| Formula | Symmetry | Case | Functional | Result |
|---|---|---|---|---|
| ordered Mg<sub>0.5</sub>Cd<sub>0.5</sub>SiAs<sub>2</sub> | I-4, tetragonal | (001) slab, terminated by a half-occupied layer of As over CdSi and, on the other side, terminated by a half-occupied layer of As over MgSi | r2SCAN | average surface energy 0.94 J m⁻²; energy of occupied surface states above the valence band maximum 0.29 eV; E<sub>CBM</sub> − E<sub>SS</sub> (lowest unoccupied surface state) 0.56 eV; average isotropic surface stress (positive = tensile) 1.2 N/m |
| Y-Rh-Ir compound Y<sub>5</sub>Rh<sub>4</sub>Ir | P4/mmm, tetragonal | (100) slab, terminated by 5 Y over Rh<sub>4</sub>Ir and, on the other side, terminated by Rh<sub>4</sub>Ir over 5 Y | r2SCAN | average surface energy 2.06 J m⁻²; average isotropic surface stress (positive = tensile) -0.4 N/m |
| Sr-Bi compound Sr<sub>5</sub>Bi<sub>3</sub> | P6<sub>3</sub>/mcm, hexagonal | (0001) slab, terminated by 2 Sr over Sr<sub>3</sub>Bi<sub>3</sub> and, on the other side, terminated by Sr<sub>3</sub>Bi<sub>3</sub> over 2 Sr | r²SCAN+rVV10 | average surface energy 0.61 J m⁻²; average isotropic surface stress (positive = tensile) 0.2 N/m |
| iron tin nitride (Fe<sub>7</sub>SnN<sub>2</sub>) | P4/mmm, tetragonal | (101) slab, terminated by Fe (out of Fe<sub>2</sub>N) over 2 Fe and, on the other side, terminated by FeN (out of Fe<sub>2</sub>N) over FeSn, Fe<sub>2</sub>N and 2 Fe | r2SCAN | average surface energy 1.48 J m⁻²; average isotropic surface stress (positive = tensile) 0.5 N/m |
| cubic strontium zirconate | - | (100) slab, terminated by ZrO<sub>2</sub> over SrO and, on the other side, terminated by SrO over ZrO<sub>2</sub> | r2SCAN | average surface energy 1.17 J m⁻²; energy of occupied surface states above the valence band maximum 0.25 eV; average isotropic surface stress (positive = tensile) 1.3 N/m |
| barium lanthanum silicide (Ba<sub>2</sub>La<sub>3</sub>Si<sub>7</sub>) | P-62m, hexagonal | (0001) slab, terminated by La<sub>3</sub>Si<sub>3</sub> over Ba<sub>2</sub>Si<sub>4</sub> and, on the other side, terminated by Ba<sub>2</sub>Si<sub>4</sub> over La<sub>3</sub>Si<sub>3</sub> | r2SCAN | average surface energy 0.71 J m⁻²; average isotropic surface stress (positive = tensile) 1.5 N/m |
| Ta-V-W compound TaV<sub>4</sub>W | F-43m, cubic | (111) slab, terminated by W over V and, on the other side, terminated by 3 V over Ta | r2SCAN | average surface energy 3.36 J m⁻²; average isotropic surface stress (positive = tensile) 2.8 N/m |
| La<sub>4</sub>C<sub>2</sub>Br<sub>5</sub> | Immm, orthorhombic | (013) slab, terminated by Br (out of LaBr<sub>2</sub>) over La (out of La<sub>2</sub>Br), LaBr (out of LaBr<sub>2</sub>) and C and, on the other side, terminated by Br (out of LaBr<sub>2</sub>) over LaBr (out of La<sub>2</sub>Br), LaBr (out of LaBr<sub>2</sub>) and C | r²SCAN+rVV10 | average surface energy 0.43 J m⁻²; average isotropic surface stress (positive = tensile) 0.0 N/m |
| Fe-Mn-Al compound Fe<sub>2</sub>MnAl | I4mm, tetragonal | (101) slab, terminated by a half-occupied layer of Fe over Al and, on the other side, terminated by a half-occupied layer of Fe over Mn | r2SCAN | average surface energy 2.14 J m⁻²; average isotropic surface stress (positive = tensile) 2.1 N/m |
| calcium bismuth oxide (Ca<sub>3</sub>Bi<sub>2</sub>O<sub>7</sub>) | Cmc2<sub>1</sub>, orthorhombic | (201) slab, terminated by Bi over Bi and 2 O and, on the other side, terminated by Ca over 2 O | r2SCAN | average surface energy 0.82 J m⁻²; average isotropic surface stress (positive = tensile) 1.0 N/m |
| Y<sub>6</sub>Bi<sub>2</sub>SbTe<sub>3</sub> | C2/m, monoclinic | (001) slab, terminated by a half-occupied layer of Y over Te and Y and, on the other side, terminated by a half-occupied layer of Y over Bi | r²SCAN+rVV10 | average surface energy 1.16 J m⁻²; average isotropic surface stress (positive = tensile) 0.6 N/m |
| LaZn2Al | Cmcm | (001) surface, ending in half a plane of Zn over Zn and, on the other side, ending in half a plane of Zn over LaAl | r2SCAN | average surface energy 1.15 J m⁻²; average isotropic surface stress (positive = tensile) 0.7 N/m |
| dysprosium copper silicide (DyCuSi) | P6<sub>3</sub>/mmc, hexagonal | (10-10) slab, terminated by 2 Dy over CuSi and, on the other side, terminated by CuSi over CuSi | r2SCAN | average surface energy 1.98 J m⁻²; average isotropic surface stress (positive = tensile) 1.1 N/m |
| ZrTiNi2Cu2Al2 | P-4m2 | (100) surface, ending in TiNiCuAl over ZrNiCuAl and, on the other side, ending in ZrNiCuAl over TiNiCuAl | r2SCAN | average surface energy 1.95 J m⁻²; average isotropic surface stress (positive = tensile) 2.4 N/m |
| CrMn<sub>2</sub>GeC | I4/mcm, tetragonal | (001) slab, terminated by C over 2 Mn and, on the other side, terminated by CrGe over 2 Mn | r2SCAN | average surface energy 1.61 J m⁻²; average isotropic surface stress (positive = tensile) -0.1 N/m |
| chromium titanium sulfide (Cr<sub>2</sub>TiS<sub>4</sub>) | C2/m, monoclinic | (001) slab, terminated by Cr over S and, on the other side, terminated by S over Ti | r2SCAN | average surface energy 1.00 J m⁻²; average isotropic surface stress (positive = tensile) 0.7 N/m |
| barium cerium iron sulfide (BaCe<sub>2</sub>FeS<sub>5</sub>) | I4/mcm, tetragonal | (101) slab, terminated by a half-occupied layer of S over S, Ce and S | r2SCAN | average surface energy 0.69 J m⁻²; average isotropic surface stress (positive = tensile) 0.2 N/m |
| V<sub>5</sub>SiB<sub>2</sub> | I4/mcm, tetragonal | (110) slab, terminated by a half-occupied layer of V over V<sub>2</sub>Si<sub>2</sub> and, on the other side, terminated by a half-occupied layer of V over B | r2SCAN | average surface energy 3.50 J m⁻²; average isotropic surface stress (positive = tensile) 2.6 N/m |
| thiospinel CuTi<sub>2</sub>S<sub>4</sub> | - | (100) slab, terminated by Cu over Ti<sub>2</sub>S<sub>4</sub> and, on the other side, terminated by Ti<sub>2</sub>S<sub>4</sub> over Cu | r2SCAN | average surface energy 0.56 J m⁻²; average isotropic surface stress (positive = tensile) 0.1 N/m |
| sodium strontium gallium phosphide (Na<sub>3</sub>Sr<sub>3</sub>GaP<sub>4</sub>) | P6<sub>3</sub>mc, hexagonal | (10-11) slab, terminated by Na over Na and Sr and, on the other side, terminated by P over Na<sub>2</sub>Sr<sub>3</sub>P, P and P | r²SCAN+rVV10 | average surface energy 0.86 J m⁻²; average isotropic surface stress (positive = tensile) 0.3 N/m |
| EuCuO2 | R-3m | (10-11) surface, ending in half a plane of O over Cu and, on the other side, ending in half a plane of O over Eu | r2SCAN | average surface energy 1.20 J m⁻²; average isotropic surface stress (positive = tensile) 0.2 N/m |
| calcium copper oxide (CaCu<sub>2</sub>O<sub>4</sub>) | I4<sub>1</sub>/a, tetragonal | (110) slab, terminated by a half-occupied layer of Ca over O | r2SCAN | average surface energy 1.48 J m⁻²; energy of occupied surface states above the valence band maximum 0.67 eV; average isotropic surface stress (positive = tensile) 1.4 N/m |
| calcium bismuth oxide (Ca<sub>2</sub>Bi<sub>2</sub>O<sub>7</sub>) | Imma, orthorhombic | (110) slab, terminated by a half-occupied layer of O over O and 2 O | r2SCAN | average surface energy 0.81 J m⁻²; energy of occupied surface states above the valence band maximum 0.44 eV; average isotropic surface stress (positive = tensile) 3.0 N/m |
| Mn13Si3 | P4mm | (100) surface, ending in Mn2Si2 over 4 Mn and, on the other side, ending in 4 Mn over Mn3Si | r2SCAN | average surface energy 1.80 J m⁻²; average isotropic surface stress (positive = tensile) 0.4 N/m |